hexagonal TaW₂N₃ (space group P6̄2m, No. 189), (101̄0) slab, 4.3 Å thick film by PBEsol (remark: doubtful) -> density of states N(E) averaged over approximately EF ± 0.2 eV 0.877 states/eV per atom
trigonal VNbCN (space group P3m1, No. 156) by PBE -> density of states N(E) averaged over approximately EF ± 0.2 eV 0.673 states/eV per atom, average band velocity magnitude at EF 2.720 10⁵ m/s
orthorhombic ordered NbAs₀.₅P₀.₅ (space group Imm2, No. 44) by rev-vdW-DF2 -> density of states N(E) averaged over approximately EF ± 0.2 eV 0.185 states/eV per atom
Ta2NbCN2 (space group Amm2), (010) surface, 13.8 Å film by PBE -> density of states N(E) averaged over approximately EF ± 0.2 eV 0.400 states/eV per atom
Cu3Au-type VIr₃, (1 1 1) slab, 11.0 Å thick film by revPBE -> density of states N(E) averaged over approximately EF ± 0.2 eV 0.833 states/eV per atom
monoclinic Nb₂CN (space group C2/m, No. 12), (1 0 0) slab, 20.0 Å thick film by r2SCAN+rVV10 -> density of states N(E) averaged over approximately EF ± 0.2 eV 0.359 states/eV per atom
orthorhombic titanium monosilicide (space group Cmmm, No. 65), (1 0 0) slab, 7.3 Å thick film by vdW-DF-cx -> density of states N(E) averaged over approximately EF ± 0.2 eV 0.707 states/eV per atom
In3AlGaN2Sb3 (space group Cm) by r2SCAN -> density of states N(E) averaged over approximately EF ± 0.2 eV 0.148 states/eV per atom
B1 indium nitride, (0 0 1) slab, 4.6 Å thick film by PBEsol -> density of states N(E) averaged over approximately EF ± 0.2 eV 0.097 states/eV per atom
FeB-type hafnium monosilicide by PBE -> density of states N(E) averaged over approximately EF ± 0.2 eV 0.213 states/eV per atom
β-tungsten diphosphide, (0 1 0) slab, 5.5 Å thick film by PBE -> density of states N(E) averaged over approximately EF ± 0.2 eV 0.767 states/eV per atom
orthorhombic Ta₃CN₂ (space group Amm2, No. 38), (0 1 0) slab, 18.4 Å thick film by r2SCAN -> density of states N(E) averaged over approximately EF ± 0.2 eV 0.313 states/eV per atom
Sn2GePb (space group P3m1), (11-20) surface, 9.0 Å film by PBE (remark: doubtful) -> density of states N(E) averaged over approximately EF ± 0.2 eV 0.313 states/eV per atom
alpha-tin monoxide (space group P4/nmm, No. 129) by LDA -> density of states N(E) averaged over approximately EF ± 0.2 eV 0.050 states/eV per atom
orthorhombic Ti₂HfCN₂ (space group Immm, No. 71) by PBEsol -> density of states N(E) averaged over approximately EF ± 0.2 eV 0.332 states/eV per atom
orthorhombic Ca₂PtZn (space group Amm2, No. 38), (0 1 0) slab, 8.4 Å thick film by PBE -> density of states N(E) averaged over approximately EF ± 0.2 eV 0.534 states/eV per atom